r2SCAN + spin-orbit coupling gives free holes in LaLuO3 (Pnma, No. 62) a Seebeck coefficient α for a doping density of 1e+18/cm³ at 600 K of 806 μV/K, a Seebeck coefficient α for a doping density of 1e+19/cm³ at 600 K of 607 μV/K, a Seebeck coefficient α for a doping density of 1e+20/cm³ at 600 K of 410 μV/K and a Seebeck coefficient α for a doping density of 1e+21/cm³ at 600 K of 220 μV/K. r2SCAN + spin-orbit coupling gives electron transport in SrMgF4 (Cmcm, No. 63) a Seebeck coefficient α for a doping density of 1e+18/cm³ at 600 K of -514 μV/K, a Seebeck coefficient α for a doping density of 1e+19/cm³ at 600 K of -318 μV/K and a Seebeck coefficient α for a doping density of 1e+20/cm³ at 600 K of -139 μV/K. r2SCAN + spin-orbit coupling predicts that electrons in LaYCu2O4 (P-3m1) has a Seebeck coefficient α for a doping density of 1e+18/cm³ at 600 K of -692 μV/K, a Seebeck coefficient α for a doping density of 1e+19/cm³ at 600 K of -493 μV/K, a Seebeck coefficient α for a doping density of 1e+20/cm³ at 600 K of -298 μV/K and a Seebeck coefficient α for a doping density of 1e+21/cm³ at 600 K of -120 μV/K. HSE06 + spin-orbit coupling gives free holes in HgIn2Se4 (I-4, No. 82) a Seebeck coefficient α for a doping density of 1e+18/cm³ at 600 K of 592 μV/K, a Seebeck coefficient α for a doping density of 1e+19/cm³ at 600 K of 398 μV/K, a Seebeck coefficient α for a doping density of 1e+20/cm³ at 600 K of 226 μV/K and a Seebeck coefficient α for a doping density of 1e+21/cm³ at 600 K of 98 μV/K.